First-principles data

formula & symmetry & theory & result \\
\hline
Cs4PbGe3Cl12 & Im-3m, No. 229 & r2SCAN+SOC & valence spin splitting 0.00 meV; valence spin splitting coefficient α 0.00 eV Å; conduction spin splitting 0.00 meV; conduction spin splitting coefficient α 0.00 eV Å \\
Hf2ON2 & P1, No. 1 & r2SCAN+SOC & valence spin splitting 17 meV; valence spin splitting coefficient α 0.19 eV Å; conduction spin splitting 0.00 meV \\
Tl3B3S10 & P-1, No. 2 & r2SCAN+SOC & valence spin splitting 0.00 meV; valence spin splitting coefficient α 0.00 eV Å; conduction spin splitting 0.00 meV; conduction spin splitting coefficient α 0.00 eV Å \\
CeClF3 & C2/m, No. 12 & r2SCAN+SOC & valence spin splitting 0.00 meV; valence spin splitting coefficient α 0.00 eV Å; conduction spin splitting 0.00 meV; conduction spin splitting coefficient α 0.00 eV Å \\
paulmooreite (Pb2As2O5) & - & r2SCAN+SOC & valence spin splitting 0.00 meV; valence spin splitting coefficient α 0.00 eV Å; conduction spin splitting 0.00 meV; conduction spin splitting coefficient α 0.00 eV Å \\
RbKSiSe2S & C2/m, No. 12 & r2SCAN+SOC & valence spin splitting 0.00 meV; valence spin splitting coefficient α 0.00 eV Å; conduction spin splitting 0.00 meV; conduction spin splitting coefficient α 0.00 eV Å \\
C18H13BrS & P-1 & r2SCAN+SOC & valence spin splitting 0.00 meV; valence spin splitting coefficient α 0.00 eV Å; conduction spin splitting 0.00 meV; conduction spin splitting coefficient α 0.00 eV Å \\
Sr2Zn7F18 & P-1 & r2SCAN+SOC & valence spin splitting 0.00 meV; valence spin splitting coefficient α 0.00 eV Å; conduction spin splitting 0.00 meV; conduction spin splitting coefficient α 0.00 eV Å \\
Ag2SnTeO6 & C2/m, No. 12 & r2SCAN+SOC & valence spin splitting 0.00 meV; valence spin splitting coefficient α 0.00 eV Å; conduction spin splitting 0.00 meV; conduction spin splitting coefficient α 0.00 eV Å \\
Ag8TiS6 & Pna21 & r2SCAN+SOC & valence spin splitting 39 meV; valence spin splitting coefficient α 0.32 eV Å; conduction spin splitting 0.00 meV \\
C19H16N2O2 & P-1, No. 2 & r2SCAN+SOC & valence spin splitting 0.00 meV; valence spin splitting coefficient α 0.00 eV Å; conduction spin splitting 0.00 meV; conduction spin splitting coefficient α 0.00 eV Å \\
RaPtPoO6 & P312, No. 149 & r2SCAN+SOC & valence spin splitting 250 meV; conduction spin splitting 9 meV; conduction spin splitting coefficient α 0.17 eV Å \\
BaCaAuBi & F-43m, No. 216 & r2SCAN+SOC & valence spin splitting 160 meV; valence spin splitting coefficient α 2.2 eV Å; conduction spin splitting 3 meV \\
Na3MnH8 & I-42m, No. 121 & r2SCAN+SOC & valence spin splitting 0.00 meV; conduction spin splitting 0.00 meV \\
C11H24BrNO2 & P-1, No. 2 & r2SCAN+SOC & valence spin splitting 0.00 meV; valence spin splitting coefficient α 0.00 eV Å; conduction spin splitting 0.00 meV; conduction spin splitting coefficient α 0.00 eV Å \\
C18H18O2 & P-1, No. 2 & r2SCAN+SOC & valence spin splitting 0.00 meV; valence spin splitting coefficient α 0.00 eV Å; conduction spin splitting 0.00 meV; conduction spin splitting coefficient α 0.00 eV Å \\